Computed values

orthorhombic Ta4CuNi2 (Cmmm) was studied in DFT-LDA, where its theoretical E_gap equals 0.00 eV.
Within optB88-vdW, SrCu4P2 (R-3m) is found to have a theoretical E_gap of 0.00 eV.